Calculated properties

the (102) twin boundary in monoclinic ZrO2; DFT-r2SCAN; r_min(O–O): 2.53 Å; shortest oxygen-zirconium distance: 2.02 Å; r_min(Zr–Zr): 3.18 Å